First-principles data

According to PBEsol+DMFT, Ti3W5 in Im-3m, No. 229 has a computed VBM–CBM gap of 0.00 eV.

According to HSE06 hybrid DFT, BaGe2RhSn in I4mm, No. 107 (on the lattice of BaNiSnGe2) has a computed VBM–CBM gap of 0.00 eV.

According to r2SCAN+rVV10, MnTa2V2W in P4mm, No. 99 has a computed VBM–CBM gap of 0.00 eV.

At the PBEsol+D3(BJ) level, CuKMgS2 in P2/c, No. 13 (at 1.5 GPa) shows a computed VBM–CBM gap of 2.25 eV.